Formula & Symmetry & Theory & Electronic band gap at the r2SCAN+SOC level [eV] & experiment \\
\hline
PaMg$_{2}$Tl$_{3}$S$_{6}$ & C2/m, no. 12 & r2SCAN+SOC & 1.54 & - \\
C$_{11}$H$_{21}$N$_{3}$ & Cc, no. 9 & r2SCAN+SOC & 3.72 & - \\
NaC2O3N2H3 & P21/m & r2SCAN+SOC & 2.32 & - \\
RbAg2TaS4 & Ama2 & r2SCAN+SOC & 2.36 & - \\
CsScSn$_{2}$F$_{8}$ & P-1 & r2SCAN+SOC & 3.38 & - \\
stannite Cu2ZnGeSe4 & I-42m & r2SCAN+SOC & 0.00 & Cu2ZnGeSe4 (phase not stated): band gap = 1.6 eV (direct) \\
In$_{2}$(C$_{2}$O$_{4}$)$_{3}$·6H$_{2}$O & P2$_{1}$/c, no. 14 & r2SCAN+SOC & 4.16 & - \\
BiLa$_{2}$F$_{11}$ & Ibam, no. 72 & r2SCAN+SOC & 2.25 & - \\